Task: estimate the r²SCAN result for ZnCuPtBa [R3m].
Answer: Pt-site Vzz 27.4 ×10²¹ V/m² and EFG asymmetry parameter η at the Pt site 0.00

Q: What does r²SCAN give for Bi2PtRh [Pm]?
A: The Pt-site Vzz is 11.4 ×10²¹ V/m² and the EFG asymmetry parameter η at the Pt site is 0.42.

Task: estimate the r²SCAN result for TiPd2Pt [Amm2].
Answer: Pt-site Vzz 13.3 ×10²¹ V/m² and EFG asymmetry parameter η at the Pt site 0.19

Task: estimate the r²SCAN result for CuPtRhHf [Pmmm].
Answer: Pt-site Vzz 20.8 ×10²¹ V/m² and EFG asymmetry parameter η at the Pt site 0.46

Task: estimate the r²SCAN result for KBaAu2H6 [C2/c].
Answer: Au-site Vzz -66.9 ×10²¹ V/m², EFG asymmetry parameter η at the Au site 0.49, absolute value of the nuclear quadrupole coupling constant of gold 884 MHz and highest-frequency Au NQR line 460 MHz

Task: estimate the r²SCAN result for Zn2Ir3Y [P6/mmm].
Answer: Ir-site Vzz -25.8 ×10²¹ V/m², EFG asymmetry parameter η at the Ir site 0.45, absolute value of the nuclear quadrupole coupling constant of iridium 509 MHz and highest-frequency Ir NQR line 263 MHz

Q: What does r²SCAN give for PtPdGe4 [Pnc2]?
A: The Pt-site Vzz is -12.2 ×10²¹ V/m² and the EFG asymmetry parameter η at the Pt site is 0.81.

Q: What does r²SCAN give for Sm3IrO7 [Pm]?
A: The Ir-site Vzz is 27.7 ×10²¹ V/m², the EFG asymmetry parameter η at the Ir site is 0.82, the absolute value of the nuclear quadrupole coupling constant of iridium is 546 MHz and the highest-frequency Ir NQR line is 302 MHz.